Calculated properties

Within optB88-vdW//rev-vdW-DF2, the reaction HCHO* → CH2* + O* on Mo(110) precovered with 4.5 N(CH3)2 per nm² (1.12 nm² cell) (remark: the same calculation in rev-vdW-DF2 missed its lab check on clean surfaces' barriers; the layer rearranges into a higher form than its reference, and a lower one may exist) is found to have an activation energy from the adsorbed reactant of 0.78 eV, a reverse barrier height, Eb,rev, from products at infinite separation on the surface of 2.36 eV and an ETS(covered) − ETS(clean), both relative to the gas phase of 0.78 eV.

Within optB88-vdW//rev-vdW-DF2, the reaction Rh(CH2CHCH2)3* → Rh(CH2CHCH2)2(CH2CHCH)* + H* on Rh(211) precovered with 11.2 H per nm² (1.78 nm² cell) (remark: the same calculation in rev-vdW-DF2 missed its lab check on clean surfaces' barriers; only an estimate, as no saddle converged) is found to have an activation energy from the adsorbed reactant of 0.23 eV and an ETS(covered) − ETS(clean), both relative to the gas phase of 1.64 eV.

Within optB88-vdW//rev-vdW-DF2, H elimination from adsorbed Ru(dmbd)(CO)3, Ru(dmbd)(CO)3* → Ru(CH3C(CH)C(CH2)CH3)(CO)3* + H*, on Ru(0001) at a CO precoverage of 7.5 nm⁻² (1.59 nm² cell, dmbd: 2,3-dimethylbutadiene) (remark: the same calculation in rev-vdW-DF2 missed its lab check on clean surfaces' barriers; the barrier may be too high, as the path starts above the reactants' lowest state; only an estimate, as no saddle converged) is found to have an activation energy from the adsorbed reactant of 1.13 eV and an apparent activation energy relative to the gas-phase reactant of -1.97 eV.

the reaction Ir(cyclo[CCHCHCHCH])* → Ir* + cyclo[CCHCHCHCH]* on Ir(100) was studied in optB88-vdW//rev-vdW-DF2 (remark: the same calculation in rev-vdW-DF2 missed its lab check; an adsorbate's ring lies on the surface, and has nearly left its metal), where its activation energy from the adsorbed reactant equals 0.48 eV.